DFT results

Crystal; Space group; Method; Result
ScGaAl2N4; Pmm2; r²SCAN+SOC; cell volume per atom 11.6 A^3/atom
TiMoSi₄C₆; Pmm2; HSE12s; calculated band gap Eg 0.00 eV